Calculated properties

CsYHgSe₃ (space group No. 63) / HSE06 / formation energy from the elements: -1.4 eV/atom
Na₆CdGe₂ (space group No. 12) / r²SCAN / computed VBM–CBM gap: 0.0 eV
Ca₂RhPtP₂ (space group No. 26) / r²SCAN / volume per atom: 19 Å³/atom
Na₃BiO₄ (space group No. 13), (021) facet / r²SCAN / E_surf: 0.8 J/m²
Mg₂Cd₅In₅ (space group No. 12) / r²SCAN / net magnetization: 0.0 Bohr magnetons per atom
HfMoTc2 (space group Fm-3m), (110) surface / r²SCAN / E_surf: 2.8 J/m²
Hf₂NbSn (space group No. 63), (130) facet / r²SCAN / E_surf: 1.8 J/m²
columbite-type CaNb₂O₆, temperature: 300, mass of: Nb, mass: 180.9 / Boltzmann equation in the hybrid HSE06, with Nb's mass set to 180.9 / wave-like tunneling fraction of κL at 300 K from the HSE06 Boltzmann transport equation with one element's atomic mass altered: 13.86 % / Γ_4ph/Γ_total of heat-carrying modes (300 K, BTE, HSE06, modified mass for one element): 6.7 % / κL-weighted median phonon MFP at 300 K (HSE06 BTE, one element's atomic mass modified): 21.9 nm / a-axis lattice thermal conductivity at 300 K (BTE, HSE06, atomic mass of one element modified): 2.63 W m⁻¹ K⁻¹ / lattice thermal conductivity along the b axis at 300 K from the Boltzmann transport equation in HSE06 with the atomic mass of one element changed: 2.62 W m⁻¹ K⁻¹ / c-axis lattice thermal conductivity κl at T = 300 K from Boltzmann transport with the HSE06 hybrid functional and a modified mass for one element: 5.13 W m⁻¹ K⁻¹
Ti₄Al₂CO (space group No. 164), spin-orbit: if heavy / r2SCAN with the coupling to phonons / γ (r2SCAN, with SOC correction if any): 9.97 mJ/(mol K²)
Li₂MgSnS₄ (space group No. 82) / r²SCAN / computed VBM–CBM gap: 3.0 eV
La4Au2O9 (space group Pbcn) / r²SCAN / electronic contribution to the dielectric constant from r2SCAN: 4.83
YAuIn₂ (space group No. 63), (130) facet / r²SCAN / E_surf: 0.8 J/m²